SrAuCd (Pnma), (100) surface by DFT (r2SCAN) → work function 2.60 eV
Mo2C (No. 60), interstitial C by DFT (r2SCAN) → binding energy of one added C atom -1.16 eV, volume that one added C atom takes up 5.2 Å³, change of the cell's net moment with one C atom added 0.00 μB
K2Cd3SnP4 (Cm) by hybrid DFT (HSE06) → magnetic moment 0.00 μB per atom
CuCd3Zn12Se16 (No. 217) by DFT (r2SCAN) → formation energy -0.77 eV per atom
Y2OsC2 (No. 62) by r²SCAN+rVV10 → shear modulus 82 GPa, Young's modulus 206 GPa
YFeH4 (No. 63) by r²SCAN+rVV10 → density 5.11 g/cm³, energy above competing phases 46 meV/atom, cohesive energy 3.57 eV/atom
Ba3CrO6 (No. 36) by DFT (r2SCAN) → electronic permittivity 3.99, lowest optical vibration at Γ 35 cm⁻¹, highest vibration at Γ, with the longitudinal shift 931 cm⁻¹
Pd5B (No. 12) by DFT (r2SCAN) → formation energy -0.22 eV per atom
Zr2Co2In(110) slab (No. 127) by DFT (r2SCAN) → surface energy 1.87 J/m²
Tl2CdTe2 (No. 15), spin polarization neglected by DFT (r2SCAN) → volume 35.9 Å³ per atom
ordered Ga0.125Al0.875N (No. 8), Cd substitutional on Al by the study of a defect (r²SCAN, along one configuration coordinate) → width of the defect's emission band at half its height, at 300 K 0.46 eV, defect's Huang-Rhys factor 6.3
Rb16Hg7CrF32 (No. 123) by r²SCAN0 (remark: the magnetic order is undecided) → largest atomic moment 2.45 μB, magnetisation 0.04 T
Na2La2Pd24As16O (No. 38), spin polarization neglected by DFT (r2SCAN) → density 8.89 g/cm³, cohesive energy 4.03 eV/atom, states at Fermi level 0.494 per eV per atom
Li3GdBr6 (No. 5) by r²SCAN+rVV10 → bulk modulus 20 GPa
Sc2Ti2N3 (No. 166) by DFT (r2SCAN) → density 4.57 g/cm³, energy above competing phases 46 meV/atom, cohesive energy 6.37 eV/atom, states at Fermi level 0.38 per eV per atom
K2CuSb (No. 63) by r²SCANh → magnetic moment 0.00 μB per atom
CrGe2 (No. 180) by DFT (r2SCAN) → shear modulus 58 GPa, Young's modulus 134 GPa
perovskite TmNiO3 (No. 62) by DFT (r2SCAN) (remark: 4f levels left out) → calculated least direct gap 0.36 eV, calculated band gap with spin-orbit coupling 0.24 eV
Rb2InGe4As7 (No. 8) by r²SCAN+rVV10 → formation energy -0.30 eV per atom
La3Ir2B2N3 (I4/mmm), (112) surface by DFT (PBEsol) → work function 2.99 eV
La7Rh3(10-10) slab (No. 186) by RPBE → adsorption energy of CO by RPBE -2.402 eV
FeCoNi2 (No. 123) by r²SCAN with the RPA's correction → mean energy of a set of vacancies with the RPA's correction 1.97 eV
NaSi2N3 (No. 36) by an optimally tuned hybrid → calculated band gap 6.70 eV
Pb2SbCl (No. 166) by the study of doping limits (r²SCAN, against HSE06's band edges) → p-type doping limit above the valence-band top -0.68 eV
MnPd3Te8 (No. 12) by r²SCAN+rVV10 → volume 24.9 Å³ per atom
ZrNb5C4 (No. 12) by DFT (r2SCAN) → density 7.43 g/cm³, energy above competing phases 86 meV/atom, cohesive energy 7.46 eV/atom, states at Fermi level 0.40 per eV per atom
ScTiN2(100) slab (No. 141), slab: large by RPBE → adsorption energy of H by RPBE 0.46 eV, adsorption energy of OH by RPBE -0.705 eV, adsorption energy of H less that of OH by RPBE 1.17 eV
Ga2MoO6 (No. 60) by r²SCAN+rVV10 → calculated band gap 2.13 eV
Pd4In3 (R-3) by DFT (r2SCAN) → magnetic moment 0.00 μB per atom
LuMgCuAs2 (No. 156) by r²SCAN+rVV10 → magnetic moment 0.00 μB per atom
YSc2SbTe3(001) slab (No. 11) by RPBE → adsorption energy of H by RPBE 0.88 eV, adsorption energy of OH by RPBE -0.21 eV, adsorption energy of H less that of OH by RPBE 1.09 eV
MgHfIr2(111) slab (No. 225) by DFT (PBEsol) → surface energy 2.65 J/m²